{"compound": "VSe2H", "space_group": "R3m", "system": "2D sheet, 1-layer", "method": "HSE06+D3(BJ)", "ionization potential [eV]": 6.33}
{"compound": "α-cesium perrhenate(0 0 1) surface", "system": "d_slab = 14.7 Å", "method": "DFT (PBEsol)", "ionization potential [eV]": 7.43}
{"compound": "Pb2HgS3(1 0 0) surface", "space_group": "C2/m", "system": "d_slab = 18.0 Å", "method": "DFT (PBEsol)", "ionization potential [eV]": 4.41}
{"compound": "ordered LaP0.5As0.5(11-20) surface", "space_group": "R-3m", "system": "d_slab = 8.5 Å", "method": "DFT (PBEsol)", "ionization potential [eV]": 3.40}